First-principles data

crystal  system  functional  remark  result
heavily Zn-doped GaAlAs₂ (P-4m2) with 6.25% substitution on the Ga sublattice (6.8×10²⁰ cm⁻³)  neutral dopants arranged periodically in an ordered alloy, fixed undoped r2SCAN cell, without spin-orbit interaction  r2SCAN  not checked against measurements  change in energy on doping of the lowest level arising from the conduction band edge splitting 0.048 eV; spectral weight (split conduction band edge, lowest level) 78 %; dopant-induced shift of the second-lowest CBM sublevel 0.219 eV; spectral weight of the second-lowest level of the split conduction band edge 16 %
2H-MoS₂ (P63/mmc) doped on the Mo site to Zr/(Zr + Mo) = 12.5% (2.3×10²¹ cm⁻³)  bulk layered host at its undoped r2SCAN+rVV10 lattice constants, regularly spaced neutral dopants, without spin-orbit effects  TASK on r2SCAN+rVV10 geometries  not checked against measurements  change in energy on doping of the lowest level arising from the conduction band edge splitting 0.062 eV; spectral weight (split conduction band edge, lowest level) 42 %; dopant-induced shift of the second-lowest CBM sublevel 0.102 eV; spectral weight of the second-lowest level of the split conduction band edge 23 %; shift of the third-lowest component of the split CBM relative to the undoped CBM 0.174 eV; third-lowest split CB-edge level spectral weight 18 %